* free-standing (011) slab of polar orthorhombic (Pca21) Hf0.5Zr0.5O2 with 8 cation layers, polar axis c, Hf and Zr in alternate planes, with 4 H2O taken up on each face per 37 Å² cell: r²SCAN+rVV10 (remark: this method missed its lab check; includes the effect of the field from its faces' net charge; the bare film is only metastable) energy change from the bare film (per H2O taken up, negative if favorable) -1.370 eV
* a free-standing (011) film of 8 cation layers cut from polar orthorhombic (Pca21) HfO2, polar axis c, with 1 HCl taken up on each face per 37 Å² cell: PBEsol on r²SCAN+rVV10 geometries (remark: not checked against measurements; includes the effect of the field from its faces' net charge; the bare film is only metastable; it may have no barrier to the lower form; only metastable) energy change from the bare film (per HCl taken up, negative if favorable) -2.231 eV